Within HSE, P on N's site next to interstitial Be in wurtzite GaN (P63mc) (charge +1, spin 1/2, about Cs symmetry, nucleus: Be with 2 N at 1.73 Å, 1 P at 2.09 Å and 5 Ga at 2.23 to 2.42 Å, part of the defect and with the most spin) (remark: this charge is never the stable one) is found to have a ⁹Be hyperfine tensor principal value of least absolute size of -70 MHz, a ⁹Be hyperfine eigenvalue with the intermediate magnitude of -70 MHz and a ⁹Be hyperfine tensor principal value of greatest absolute size of -83.9 MHz.
Within HSE, beryllium substituting for carbon in 4H-silicon carbide (P6_3mc, no. 186) (4H polytype, charge -1, spin 1/2, on the quasi-cubic site of C, about Cs symmetry, nucleus: Be with 4 Si at 1.97 to 2.02 Å, part of the defect and with the most spin) is found to have a ⁹Be hyperfine tensor principal value of least absolute size of -0.04 MHz, a ⁹Be hyperfine eigenvalue with the intermediate magnitude of -0.72 MHz and a ⁹Be hyperfine tensor principal value of greatest absolute size of -17.1 MHz.
Silicon substituting for gallium next to beryllium substituting for gallium in β-gallia (charge +1, spin 1/2, on the Ga site with 4 O at a mean 1.84 Å and the Ga site with 4 O at a mean 1.84 Å, about Cs symmetry, nucleus: Be with 3 O at 1.60 to 1.64 Å, part of the defect, 2.04 Å from the atom with the most spin) was studied in HSE, where its ⁹Be hyperfine tensor principal value of least absolute size equals -0.12 MHz, its ⁹Be hyperfine eigenvalue with the intermediate magnitude equals 2.66 MHz and its ⁹Be hyperfine tensor principal value of greatest absolute size equals 2.69 MHz.
Within HSE, carbon substituting for nitrogen next to beryllium substituting for boron in c-boron nitride (charge -1, spin 1/2, about C3v symmetry, nucleus: Be with 3 N at 1.63 Å and 1 C at 1.82 Å, part of the defect, 1.82 Å from the atom with the most spin) is found to have a ⁹Be hyperfine tensor principal value of least absolute size of -11 MHz, a ⁹Be hyperfine eigenvalue with the intermediate magnitude of -11 MHz and a ⁹Be hyperfine tensor principal value of greatest absolute size of -24.7 MHz.